Calculated properties

r²SCAN predicts that Re substituting for Si in ThSi2-type YSi2 [I41/amd] (1 in 20) has a substitutional energy of -0.2 eV.
MACE-MPA-0 (machine-learned potential) predicts that the P_O defect (next to 2 Ta) in pyrochlore calcium pyrotantalate (1 in 28) has a substitutional energy of 7.7 eV.
r2SCAN+SOC gives the Nb_Ti defect in a sheet of TiPtSe4 (1 in 6) (remark: doubtful: it includes the strain energy of another functional's geometry) a substitutional energy of 1.4 eV.
HSE predicts that Sb substituting for P (next to 3 Mo and 3 W) in TaW2MoP4 [P3m1] (1 in 16) has a substitutional energy of 3.0 eV.
r²SCAN predicts that Hf substituting for Y in Y2AsSb [R-3m] (1 in 14) has a substitutional energy of 1.6 eV.
SevenNet-0 (machine-learned potential) predicts that P substituting for B in LaIr4B4 [P42/n] (1 in 16) has a substitutional energy of -0.9 eV.
LDA gives the Cr_W defect in C14 Be2W (1 in 12) (remark: doubtful: it includes the strain energy of another functional's geometry) a substitutional energy of 0.5 eV.
r²SCAN predicts that P substituting for N in ZnTiN2 [I-42d] (1 in 16) has a substitutional energy of 2.1 eV.
optB88-vdW gives the F_Cl defect in rhombohedral RbRuCl6 [R-3m] (1 in 24) (remark: doubtful: it includes the strain energy of another functional's geometry) a substitutional energy of -1.4 eV.
SCAN+rVV10 gives the Ba_Ti defect in c-titanium disulphide (1 in 16) (remark: doubtful: it includes the strain energy of another functional's geometry) a substitutional energy of 2.6 eV.
r²SCAN gives the Ga_Pt defect in tetragonal Ru3Pt2 [I4/mmm] (1 in 10) a substitutional energy of -0.5 eV.
r²SCAN predicts that the Cl_P defect in zinc blende boron monophosphide (1 in 27) has a substitutional energy of 5.0 eV.